Within MVS, Hf3TiS4Se4 (Cm) is found to have an average electron effective mass of 0.74 mₑ.
A calcium dopant on a lanthanum site in double perovskite NaLaFeWO6 (1 of 4 replaced) was studied in HSE06, where its substitution energy E_sub equals 1.86 eV.
a monoclinic V5Al2(100) slab (C2/m, No. 12) (slab thickness = 9.1 Å) was studied in PET-OMat-S (machine-learned potential), where its surface energy equals 2.35 J m⁻².
rhombohedral HfTiZrS3Se3 (R3, No. 146) was studied in HSE06+D3, where its V/N equals 23.2 Å³ per atom.
The (100) surface of TiRh2 (Pnma) (10.5 Å film) was studied in HSE06 (remark: doubtful: it includes the strain energy of another functional's geometry), where its surface energy equals 2.62 J m⁻².
An aluminum dopant on a magnesium site (site 3 of 4) in monoclinic Mg4Pd5Sn6 (Cm, No. 8) (1 of 12 replaced) was studied in r2SCAN, where its average DOS within approximately ±0.4 eV of the Fermi level equals 0.370 states/eV per atom.
Within PBEsol, a lead dopant on an yttrium site in AlB2-type YB2 (P6/mmm, No. 191) (1 of 8 replaced) is found to have an average DOS within approximately ±0.4 eV of the Fermi level of 0.330 states/eV per atom.
hexagonal Ti6Al3C2N (P6_322, No. 182) was studied in PET-OMat-S (machine-learned potential), where its V/N equals 13.7 Å³ per atom.
Within r2SCAN+D3(BJ), a strontium dopant on a sodium site (site 2 of 2) in tetragonal Na2CdSnS4 (I-4, No. 82) (1 of 8 replaced) (remark: doubtful) is found to have a cell spin magnetic moment of 0.441 μB and a largest on-site spin moment of 0.037 μB.
A film with its surfaces parallel to the (010) planes of Li2PbO3 (around 14 angstroms thick, outermost lead swapped out for zirconium) was studied in r2SCAN, where its CBM depth below vacuum equals 4.76 eV.
Within optPBE-vdW, a gallium dopant on an aluminum site in orthorhombic MnAlF5 (Cmcm, No. 63) (1 of 6 replaced) is found to have a cell spin magnetic moment of 30 μB and a largest on-site spin moment of 4.588 μB.
Sr4RuFeO8 (Cmmm) was studied in r2SCAN, where its average DOS within approximately ±0.4 eV of the Fermi level equals 0.098 states/eV per atom, its spin polarisation of the electronic states near the Fermi level equals 52.27 % and its largest on-site spin moment equals 3.887 μB.
Within r2SCAN, an yttrium dopant on a calcium site in davemaoite (CaSiO3) (Pm-3m, No. 221) (12.5% Y substitution) (remark: doubtful: the cell's symmetry or starting geometry may have kept it from a lower structure) is found to have a lattice parameter a of 3.590 Å, an average distance from the dopant site to its 12 nearest neighbors of 2.514 Å and a lattice volume change on a per-atom basis of 1.651 %.
Within PBEsol, a trigonal Sc2C(10-10) slab (P-3m1, No. 164) (slab thickness = 14.2 Å) (remark: doubtful: the cells may differ in a second way, such as a distortion that only some of them made, so their differences needn't come from the stated change) is found to have a surface energy of 1.64 J m⁻².
A film with its surfaces parallel to the (101) planes of Ca2ScPd3 (about 10 Å thick, orientation given in the ordered crystal's axes, with lithium in place of the outermost calcium) was studied in HSE06, where its E_vac − EF equals 3.47 eV.
Within r2SCAN, a tetragonal Mg4Sc5Rh(101) slab (P4/mmm, No. 123) (slab thickness = 9.6 Å) is found to have a surface energy of 1.30 J m⁻².
Within PBEsol, monoclinic NiCu2Al2 (Cm, No. 8) is found to have a lowest zone-centre optic mode frequency (negative when imaginary) of 144.5 cm^-1.
N substituting for O (2-fold site) in KLiSO4 (P63) (1 in 24) was studied in r2SCAN, where its cell spin magnetic moment equals 1 μB and its largest on-site spin moment equals 0.487 μB.
The (11-20) surface of InZnVF6 (P312) (5.3 Å film) was studied in PBEsol+DMFT, where its largest screened d-shell local moment in the paramagnetic phase equals 1.969 μB and its largest equal-time local magnetic moment of any d shell equals 2.096 μB.
A magnesium dopant on a calcium site (site 1 of 2) in triclinic Ca2CrN3 (P-1, No. 2) (1 of 12 replaced) was studied in r2SCAN, where its lattice parameter a equals 5.519 Å, its unit cell dimension b equals 5.693 Å, its unit cell dimension c equals 6.275 Å, its average distance from the dopant site to its 6 nearest neighbors equals 2.410 Å and its lattice volume change on a per-atom basis equals -1.435 %.
A neutral germanium vacancy defect in hexagonal Ti4AlGeC2 (P-6m2, No. 187) (32 atoms per supercell) was studied in LDA, where its average DOS within approximately ±0.4 eV of the Fermi level equals 0.500 states/eV per atom.
Within PBEsol, a neutral tantalum vacancy defect (site 1 of 2) in trigonal Ta4Nb2C3 (P31m, No. 157) (27-atom supercell, elemental reference states) is found to have a defect formation energy of 5.59 eV.
Within HSE06, a bromine dopant on a selenium site in tetragonal Cu2SiSe4 (I-42m, No. 121) (1 of 20 replaced) is found to have an average DOS within approximately ±0.4 eV of the Fermi level of 0.571 states/eV per atom.
Within N12, the (110) surface of Y2PdGa (P4/mmm) (7.4 Å film) (remark: doubtful) is found to have an average DOS within approximately ±0.2 eV of the Fermi level of 0.953 states/eV per atom.